At the PBEsol+U level, Ca3 Mo2 O12 Si3 in Ia-3d shows an electronic permittivity of 3.74, an ionic permittivity of 5.91, a refractive index of 1.93, a birefringence of 0.000, a reflectance below the gap of 0.101 and an electronic polarisability of 26.2 Å³ per formula unit.
According to r2SCAN meta-GGA, Li2Cr2O7·2H2O in C2/c has an electronic permittivity of 2.93, an ionic permittivity of 3.67, a refractive index of 1.71, a birefringence of 0.068, a reflectance below the gap of 0.069 and an electronic polarisability of 16.9 Å³ per formula unit.
At the HSE06 hybrid DFT level, cubic perovskite lead zirconate shows an electronic permittivity of 5.72, a refractive index of 2.39, a birefringence of 0.000, a reflectance below the gap of 0.168 and an electronic polarisability of 10.5 Å³ per formula unit. Experiment gives PbZrO3 (Pbam) an electronic permittivity of 4.8 and a refractive index of 2.16 (at 589 nm, least principal value).
According to HSE06 hybrid DFT, the aluminum chromium fluoride Al2CrF9 in P-3m1 has an electronic permittivity of 1.98, a refractive index of 1.41, a birefringence of 0.000, a reflectance below the gap of 0.028 and an electronic polarisability of 8.68 Å³ per formula unit.
At the HSE06 hybrid DFT level, Ba2DyNbO6 in Fm-3m shows an electronic permittivity of 4.22, a refractive index of 2.05, a birefringence of 0.000, a reflectance below the gap of 0.119 and an electronic polarisability of 18.7 Å³ per formula unit.
According to HSE06 hybrid DFT, Ag2PdP2O7 in C2/c has an electronic permittivity of 3.27, a refractive index of 1.81, a birefringence of 0.046, a reflectance below the gap of 0.083 and an electronic polarisability of 17.1 Å³ per formula unit.
According to r2SCAN meta-GGA, thortveitite-type indium disilicate has an electronic permittivity of 3.23, an ionic permittivity of 5.46, a refractive index of 1.80, a birefringence of 0.081, a reflectance below the gap of 0.081 and an electronic polarisability of 13.4 Å³ per formula unit.
According to r2SCAN meta-GGA, Ca2 Ga1 Ge1 N1 in P21/m has an electronic permittivity of 11.4, an ionic permittivity of 10.5, a refractive index of 3.38, a birefringence of 0.905, a reflectance below the gap of 0.295 and an electronic polarisability of 18.7 Å³ per formula unit.
According to r²SCAN and r²SCAN+rVV10, strontium iodide (SrI2) in Pnma has an electronic permittivity of 3.59, an ionic permittivity of 2.89, a refractive index of 1.89, a birefringence of 0.032, a reflectance below the gap of 0.096 and an electronic polarisability of 14.0 Å³ per formula unit. In the lab, SrI2 (Pbca) shows a refractive index of 2.05 (at 435 nm, Eu-doped scintillator, at emission maximum).
At the r2SCAN meta-GGA level, Ca1 Ge2 Hf1 O7 in C2 shows an electronic permittivity of 3.36, an ionic permittivity of 13.2, a refractive index of 1.83, a birefringence of 0.033, a reflectance below the gap of 0.086 and an electronic polarisability of 15.4 Å³ per formula unit.
According to r2SCAN meta-GGA, HfNiGe in F-43m has an electronic permittivity of 17.7, an ionic permittivity of 4.43, a refractive index of 4.20, a birefringence of 0.000, a reflectance below the gap of 0.379 and an electronic polarisability of 9.96 Å³ per formula unit.
At the r2SCAN meta-GGA level, Rb2HPO4·2H2O in P21/c shows an electronic permittivity of 2.27, an ionic permittivity of 4.85, a refractive index of 1.51, a birefringence of 0.014, a reflectance below the gap of 0.041 and an electronic polarisability of 12.3 Å³ per formula unit.
According to r²SCAN+U and HSE06, LuWO4 in I41/a (remark: has imaginary modes) has an electronic permittivity of 4.55, a refractive index of 2.13, a birefringence of 0.014, a reflectance below the gap of 0.131, an electronic polarisability of 9.30 Å³ per formula unit and a highest polar longitudinal frequency of 819 cm-1.
At the r²SCAN+U and HSE06 level, CsMnF4 in P4/n shows an electronic permittivity of 2.43, an ionic permittivity of 4.63, a refractive index of 1.56, a birefringence of 0.010, a reflectance below the gap of 0.048 and an electronic polarisability of 7.77 Å³ per formula unit.
At the HSE06 hybrid DFT level, BaSr2In2O6 in I4mm shows an electronic permittivity of 3.78, a refractive index of 1.94, a birefringence of 0.059, a reflectance below the gap of 0.103 and an electronic polarisability of 20.4 Å³ per formula unit.
At the r²SCAN and PBEsol level, GdBi2O4I in P4/mmm shows an electronic permittivity of 6.84, an ionic permittivity of 20.8, a refractive index of 2.62, a birefringence of 0.226, a reflectance below the gap of 0.200 and an electronic polarisability of 23.7 Å³ per formula unit.
At the r2SCAN meta-GGA level, Ba6Bi2Te3O18 in Immm (remark: has imaginary modes) shows an electronic permittivity of 4.41, a refractive index of 2.10, a birefringence of 0.025, a reflectance below the gap of 0.126, an electronic polarisability of 58.6 Å³ per formula unit and a highest polar longitudinal frequency of 718 cm-1.
According to r2SCAN meta-GGA, cristobalite-type phosphorus oxynitride in I212121 has an electronic permittivity of 3.04, an ionic permittivity of 2.93, a refractive index of 1.74, a birefringence of 0.138, a reflectance below the gap of 0.073 and an electronic polarisability of 3.61 Å³ per formula unit.
According to HSE06 hybrid DFT, the silver indium aluminum selenide AgIn4AlSe8 in P-42m has an electronic permittivity of 6.54, a refractive index of 2.56, a birefringence of 0.020, a reflectance below the gap of 0.192 and an electronic polarisability of 60.0 Å³ per formula unit.
According to HSE06 hybrid DFT, olivine-type NaGdGeO4 has an electronic permittivity of 3.00, a refractive index of 1.73, a birefringence of 0.045, a reflectance below the gap of 0.072 and an electronic polarisability of 9.52 Å³ per formula unit.
According to HSE06 hybrid DFT, LuRhO3 in Pnma has an electronic permittivity of 6.14, a refractive index of 2.48, a birefringence of 0.093, a reflectance below the gap of 0.181 and an electronic polarisability of 8.34 Å³ per formula unit.
At the r2SCAN meta-GGA level, β-strontium imide shows an electronic permittivity of 4.27, an ionic permittivity of 28.7, a refractive index of 2.07, a birefringence of 0.101, a reflectance below the gap of 0.121 and an electronic polarisability of 5.18 Å³ per formula unit.
At the HSE06 hybrid DFT level, Ca4EuO(BO3)3 in Cm shows an electronic permittivity of 2.95, a refractive index of 1.72, a birefringence of 0.027, a reflectance below the gap of 0.070 and an electronic polarisability of 21.2 Å³ per formula unit.
According to HSE06 hybrid DFT, the strontium tin sulfide SrSnS3 in Pnma has an electronic permittivity of 6.67, a refractive index of 2.58, a birefringence of 0.221, a reflectance below the gap of 0.195 and an electronic polarisability of 17.9 Å³ per formula unit.
At the HSE06 hybrid DFT level, B4 Cu1 Er2 O10 in P21/c shows an electronic permittivity of 3.46, a refractive index of 1.86, a birefringence of 0.053, a reflectance below the gap of 0.090 and an electronic polarisability of 16.3 Å³ per formula unit.
At the r²SCAN and r²SCAN+rVV10 level, the cesium magnesium chloride Cs2MgCl4 in Pnma shows an electronic permittivity of 2.47, an ionic permittivity of 4.70, a refractive index of 1.57, a birefringence of 0.016, a reflectance below the gap of 0.050 and an electronic polarisability of 18.3 Å³ per formula unit.
At the HSE06 hybrid DFT level, Ag2 S3 Te1 in Cc shows an electronic permittivity of 6.86, a refractive index of 2.62, a birefringence of 0.192, a reflectance below the gap of 0.200 and an electronic polarisability of 22.4 Å³ per formula unit.
According to r²SCAN+U and HSE06, O3 S4 Sr3 V2 in P63 has an electronic permittivity of 4.67, an ionic permittivity of 8.78, a refractive index of 2.16, a birefringence of 0.319, a reflectance below the gap of 0.135 and an electronic polarisability of 31.5 Å³ per formula unit.
At the HSE06 hybrid DFT level, the nickel molybdenum oxide Ni2Mo3O8 in P63mc shows an electronic permittivity of 5.93, a refractive index of 2.43, a birefringence of 0.462, a reflectance below the gap of 0.174 and an electronic polarisability of 21.1 Å³ per formula unit.
At the HSE06 hybrid DFT level, CaLaGa3S7 in P21 shows an electronic permittivity of 5.02, a refractive index of 2.24, a birefringence of 0.053, a reflectance below the gap of 0.147 and an electronic polarisability of 39.3 Å³ per formula unit.
According to HSE06 hybrid DFT, the magnesium cadmium selenide MgCd4Se5 in I-4 has an electronic permittivity of 5.60, a refractive index of 2.37, a birefringence of 0.001, a reflectance below the gap of 0.165 and an electronic polarisability of 40.3 Å³ per formula unit.
According to r²SCAN and HSE06, α-copper pyrophosphate in C2/c has an electronic permittivity of 3.06, an ionic permittivity of 3.90, a refractive index of 1.75, a birefringence of 0.157, a reflectance below the gap of 0.074 and an electronic polarisability of 12.0 Å³ per formula unit.